Computed values

## anatase TiO$_2$ supercell of 12 formula units with 2 Ti replaced by La and 1 O vacancy, lowest-energy config. found, stress σ = 0, s.g. P1
r2SCAN+rVV10 results
remark: not checked against measurements; the anatase cell is partly reconstructed
mean bond distance around La: 2.440 Å
effective CN of La atoms: 6.2
mean bond distance around Ti: 1.909 Å
effective CN of Ti atoms: 5.1

## TiN(100) (clean surface), reaction MoOF4 → MoF4* + O*, 10 Pa gas pressure, 1.16 nm² cell
transition-state theory on r2SCAN+rVV10 results
remark: this method missed its lab check on sticking probabilities; the product can fall back, so it assumes a further step that takes 1 s; with estimated vibrations
log10 of the net rate per site in s⁻¹ at 150 °C, for this reaction in the absence of competing ones: -12.9
log10 of the net rate per site in s⁻¹ at 250 °C, for this reaction in the absence of competing ones: -8.2
log10 of the net rate per site in s⁻¹ at 350 °C, for this reaction in the absence of competing ones: -6.4
log10 of the net rate per site in s⁻¹ at 450 °C, for this reaction in the absence of competing ones: -5.5

## the aqueous conversion of [Sr(C2O4)(H2O)6] (square antiprismatic, singlet, ligand bound by 2 carboxyl O) to [Sr(C2O4)(H2O)7] (square antiprismatic, singlet, ligand bound by 1 carboxyl O), balanced by liquid water; ligand, in any protonation state: oxalate
ωB97M-V/SMD//B3LYP-D4 with no outer waters results
remark: not checked against measurements
standard-state Gibbs free energy change (25 °C): 16.0 kJ mol⁻¹

## gaseous GeH3(NHtBu), name: (tert-butylamino)germane
ωB97M-V//ωB97X-D3(BJ) results
remark: not checked against measurements
IE_v: 8.57 eV
adiabatic IP: 7.98 eV

## hydroxylated ($\bar{1}$11) surface of monoclinic ZrO$_2$ (2.3 terminal OH/nm², 2.3 bridging OH/nm², 2.3 H$_2$O/nm²)
r2SCAN ΔSCF on r2SCAN+rVV10 geometries results
remark: its lab check passed, but had no case like this; its calibration, in a metal, may not carry over
Zr 3d5/2 core ionization energy at an interior site around 5 Å deep (from the vacuum level, calibrated to one experimental peak): 186.20 eV

## GaAs (gallium monoarsenide), vacancy–vacancy complex (v$_\text{As}$–v$_\text{Ga}$), charge -1, spin 1/2, about Cs symmetry, nucleus: As with 4 Ga at 2.44 to 2.49 Å, 2.47 Å from the atom with the most spin, mean of 2 alike
PBEsol on HSE06 geometries results
remark: this charge is never the stable one; the sign means little, as η is near 1
⁷⁵As nuclear quadrupole coupling constant: 34.3 MHz

## the reaction Ru(acac)2(CO)2* → Ru(acac)2(CO)* + CO* on Al-terminated RuAl(100) precovered with 1.9 acac per nm², 1.61 nm² cell, acac: acetylacetonate
optB88-vdW//rev-vdW-DF2 results
remark: the same calculation in rev-vdW-DF2 missed its lab check on clean surfaces' barriers; the barrier may be too high, as the path starts above the reactants' lowest state; the saddle has no imaginary mode on a rigid slab; the clean surface was searched harder than the layer; it binds differently on the clean surface
transition-state destabilisation relative to the clean surface, both energies referenced to the gas (positive = less stable): 0.10 eV

## bare Ru(0001) surface, reaction RuO4 → RuO3* + O* at a full inhibitor layer of acetylacetone (enol) (bound by Hacac → C5H7O2* + ½ H2; 2.5 per nm²), less one molecule per cell,, 10 Pa gas pressure, 1.57 nm² cell
transition-state theory on optB88-vdW//r2SCAN+rVV10 results
remark: not checked against measurements; other bonds change too; with estimated vibrations
log10(k$_{rev}$/s⁻¹) at 250 °C: 2.8